Calculated properties

Crystal & Symmetry & Case & Functional & Remark & Result & lab value \\
\hline
CaTi$_{2}$O$_{4}$ & Cmcm & Pt-for-Ca substitution, 1 of 6 replaced & hybrid DFT (HSE06) & doubtful: it includes the strain energy of another functional's geometry & substitution energy 4.74 eV & - \\
A15 Mo(001) surface & - & 8.1 Å thick film & hybrid DFT (HSE06) & doubtful: it includes the strain energy of another functional's geometry & surface energy 3.15 J m⁻² & Mo (phase not stated): mean surface energy = 1.96 J/m² (at the melting point) \\
Hf$_{3}$Rh$_{3}$Ni$_{2}$B & P$\bar{6}$2m & neutral Ni on the Hf site, supercell of 27 atoms & DFT (PBEsol) & - & D(E) averaged from about 0.4 eV below to about 0.4 eV above E$_{F}$ 0.510 states/eV per atom & - \\
3R-WS2 & R3m & sheet, 3 layers & TASK & doubtful & electron affinity 3.87 eV & - \\
Sc$_{2}$GeSe(10$\bar{1}$0) surface & R$\bar{3}$m & 6.6 Å thick film & hybrid DFT (HSE06) & doubtful: it includes the strain energy of another functional's geometry & surface energy 1.58 J m⁻² & - \\
TiBrCl & Cm & - & r2SCAN+D3(BJ) & - & cell volume per atom 20.9 Å3/atom & - \\
Ti$_{2}$Co$_{3}$Ir$_{2}$Pt & C2/m & - & hybrid DFT (HSE06) & - & ΔH$_{f}$ -0.34 eV/atom & - \\
Pt5PdAg2 & Fmmm & - & OFR2 & - & D(E) averaged from about 0.4 eV below to about 0.4 eV above E$_{F}$ 1.122 states/eV per atom & - \\